Simulation summary

CdMg$_{2}$SeTe$_{2}$ (P3m1)
functional: DFT-PBEsol
hole effective mass m$_{h}$* harmonically averaged over directions: 0.288 mₑ
Voigt–Reuss–Hill shear modulus: 13.48 GPa
E$_{VRH}$: 36.44 GPa
elastic modulus C$_{11}$: 63.17 GPa
elastic modulus C$_{12}$: 31.97 GPa